1. boron antimonide (BSb) (space group F-43m), (110) face, 3.7 Å thick film: r2SCAN ionization energy 5.03 eV